{"compound": "CH2CCHCCH adsorbed on the Al/Ni-terminated NiAl(110) surface", "method": "rev-vdW-DF2", "ΔE_ZPE,ads [eV]": 0.05, "net adsorbate charge (Bader partitioning of the electron density) [e]": -2.07, "Δφ on adsorption at 0.94 nm² per adsorbate [eV]": -0.58, "ω_max of the adsorbate (harmonic) [cm⁻¹]": 3049}
{"compound": "α-cristobalite SiO2(101) with 4.9 single silanols per nm²", "system": "band of the O-H stretch of OH bonded to Si (3 modes per cell) at the reacting site before the step O-H* + HfCl4 → O-HfCl3* + HCl, 1.6 nm² cell", "method": "PBEsol", "remark": "such values missed their lab check in r2SCAN+rVV10", "ω_harm (intensity-weighted mean) [cm⁻¹]": 3588}